Simulation summary

Within PBE, an Ag_Ti center in TiNbRu2 (space group No. 123) (12.5% Ag doping, +1% biaxial strain in the (001) plane) (remark: doubtful) is found to have a DOS near E_F (about ±0.4 eV) of 0.675 states/eV per atom.